Q: What does transition-state theory on optB88-vdW//r²SCAN+rVV10 give for the reaction [C5H7O2]* + Ru(cymene)(chd) → [C5H7O2]Ru(cymene)* + chd (Ru(cymene)(chd) = (1,3-cyclohexadiene)(p-cymene)ruthenium) at a full inhibitor layer of acetylacetone (enol) (bound by Hacac → C5H7O2* + ½ H2; 3.4 per nm²) on clean TiN (100) facet (lateral cell area 1.78 nm², under 10 Pa of gas) (remark: not checked against measurements; from a constrained structure, not a true saddle; its electronic state is in doubt; the final products' energy is unknown; with estimated vibrations)?
A: The log10 of the site-normalised net rate (s⁻¹) at 150 °C, parallel reactions not considered is -57.2, the log10 of the site-normalised net rate (s⁻¹) at 250 °C, parallel reactions not considered is -46.7 and the log10 of the site-normalised net rate (s⁻¹) at 350 °C, parallel reactions not considered is -39.6.

Task: estimate the transition-state theory on ωB97M-V//r²SCAN+rVV10 result for HfCl4 adsorbed on a full inhibitor layer of dichlorodimethylsilane (bound by SiMe2Cl2 + H* → SiC2H6Cl* + HCl; 3.3 per nm²) on non-crystalline HfO₂ with 6.7 surface OH groups per square nanometer (lateral cell area 1.19 nm², under 10 Pa of gas) (remark: not checked against measurements; one patch of a glass that a learned potential made; with estimated vibrations).
Answer: log10 of the equilibrium site occupancy (fraction of sites) by the intact molecule at 250 °C, neglecting reactions -6.4